NaGdI4 in P2/m; PBEsol, at the excited state's structure; Ce³⁺ 5d level depth below the CBM: 0.67 eV
Gd2Si2O7 in P2_1/c, site: Gd2; r2SCAN+U, at the excited state's structure; Ce³⁺ 5d level depth below the CBM: 0.33 eV
La2Si3O9 in P6_3/m; r2SCAN+U, at the excited state's structure; Ce³⁺ 5d level depth below the CBM: 0.83 eV
CaAl2S4 in Fddd; r2SCAN+U, at the excited state's structure; Ce³⁺ 5d level depth below the CBM: 1.43 eV
Cs2LuYSi2S8 in P2_1; PBEsol, at the excited state's structure; Ce³⁺ 5d level depth below the CBM: 0.62 eV
CsGdI4 in Pbcm; PBEsol, at the excited state's structure; Ce³⁺ 5d level depth below the CBM: 0.53 eV
KGd(CO3)2 in C2/c; PBEsol, at the excited state's structure; Ce³⁺ 5d level depth below the CBM: 0.58 eV
Li10BaLa4Al4SiO20 in Cm, site: La1; r2SCAN+U, at the excited state's structure; Ce³⁺ 5d level depth below the CBM: 1.08 eV
LaGdSiO5 in P2_1/c; PBEsol, at the excited state's structure; Ce³⁺ 5d level depth below the CBM: 0.67 eV
Cs2NaGdHF5 in Amm2, site: Gd1; r2SCAN+U, at the excited state's structure; Ce³⁺ 5d level depth below the CBM: 1.19 eV